Q: What does LDA give for I on the Se site in Sc<sub>5</sub>CSe<sub>4</sub> in I4/m, tetragonal (site fraction 1/12)?
A: The density of states N(E) averaged over approximately E<sub>F</sub> ± 0.4 eV is 0.513 states/eV per atom.

Q: What does HSE06 give for As on the O site (site 1 of 2) in paramelaconite (Cu<sub>4</sub>O<sub>3</sub>) (site fraction 1/12)?
A: The density of states N(E) averaged over approximately E<sub>F</sub> ± 0.4 eV is 0.088 states/eV per atom, the spin polarisation near the Fermi level is -75.61 %, the cell spin magnetic moment is 3 Bohr magnetons and the maximum atom-resolved spin moment is 0.706 Bohr magnetons.

Q: What does PBEsol+SOC give for Lu on the Sr site in SrCeI<sub>4</sub> in C2/c, monoclinic (site fraction 1/4)?
A: The density of states N(E) averaged over approximately E<sub>F</sub> ± 0.4 eV is 1.321 states/eV per atom, the cell spin magnetic moment is 5.42 Bohr magnetons, the maximum atom-resolved spin moment is 1.132 Bohr magnetons and the largest absolute orbital contribution to an atom's magnetic moment is 1.000 Bohr magnetons.

Task: estimate the PBEsol result for a neutral C interstitial in Ba2SrAg6 in P-31m (27-atom cell).
Answer: density of states N(E) averaged over approximately E<sub>F</sub> ± 0.4 eV 0.426 states/eV per atom

Task: estimate the HSE06 result for neutral Ge on the Sc site in La<sub>2</sub>Sc<sub>2</sub>Ge<sub>2</sub>N in I4/mmm, tetragonal (35-site supercell).
Answer: density of states N(E) averaged over approximately E<sub>F</sub> ± 0.4 eV 0.430 states/eV per atom

Task: estimate the r2SCAN+SOC result for a neutral C interstitial defect in Y<sub>8</sub>GeSe<sub>3</sub>S<sub>3</sub> in R-3m, rhombohedral (30-site supercell).
Answer: density of states N(E) averaged over approximately E<sub>F</sub> ± 0.4 eV 0.369 states/eV per atom

Q: What does r²SCAN give for a neutral Sn vacancy (site 1 of 5) in Ca3LaSn12 in P4/mmm (32-atom cell) (remark: doubtful)?
A: The density of states N(E) averaged over approximately E<sub>F</sub> ± 0.4 eV is 0.471 states/eV per atom.

Q: What does r²SCAN give for Ga on the Al site (site 4 of 5) in La<sub>2</sub>AgAl<sub>7</sub> in P4mm, tetragonal (site fraction 1/28)?
A: The density of states N(E) averaged over approximately E<sub>F</sub> ± 0.4 eV is 0.343 states/eV per atom.

Q: What does r²SCAN give for ScSnO2 in R-3m?
A: The density of states N(E) averaged over approximately E<sub>F</sub> ± 0.4 eV is 0.120 states/eV per atom.

Q: What does PBEsol give for Mn on the Ta site in L12 TaCo<sub>3</sub> (site fraction 1/8)?
A: The density of states N(E) averaged over approximately E<sub>F</sub> ± 0.4 eV is 1.123 states/eV per atom, the spin polarisation near the Fermi level is -10.33 %, the cell spin magnetic moment is 0.285 Bohr magnetons and the maximum atom-resolved spin moment is 1.162 Bohr magnetons.

Task: estimate the SOGGA result for a neutral vacant O site (5-fold site) in LaCuO<sub>3</sub> in Imma, orthorhombic (40-site supercell).
Answer: density of states N(E) averaged over approximately E<sub>F</sub> ± 0.4 eV 0.258 states/eV per atom

Task: estimate the HISS result for Ta substituting for Ge (site 2 of 3) in IrGe4 in P3121 (1 in 24).
Answer: density of states N(E) averaged over approximately E<sub>F</sub> ± 0.4 eV 0.147 states/eV per atom